r2SCAN+rVV10 with HSE06 band edges gives MoS2 on WSeTe (remark: this method failed a lab check: barrier for holes) a band offset VBM(WSeTe) − VBM(MoS2) of 1.497 eV.
r2SCAN+rVV10 gives a film of Ag2O3(110) on PbS(111) a work of separation (WoS) of 1.60 J/m², a d_min (film–substrate) of 2.26 Å and an interface dipole barrier of 2.41 eV.